{"formula": "triclinic K2NaAlGeS5", "sg": "P1, no. 1", "xc": "r2SCAN", "ΔEf [eV/atom]": -1.16}
{"formula": "(010)-oriented monoclinic CsAlSeS surface", "sg": "P21/c, no. 14", "xc": "r2SCAN", "surface energy σ [J m⁻²]": 0.10}
{"formula": "Ga2AlN3", "sg": "Imm2", "xc": "at 0 K, r2SCAN", "largest component of the clamped Pockels tensor [pm/V]": 0.25, "largest clamped electro-optic figure of merit n³r/ε with ε along the field [pm/V]": 0.31, "maximum clamped electro-optic figure of merit n³r [pm/V]": 2.8}
{"formula": "(20-21)-oriented hexagonal Ta2CuZn3 surface", "sg": "P63/mmc, no. 194", "xc": "r2SCAN", "surface energy σ [J m⁻²]": 2.09}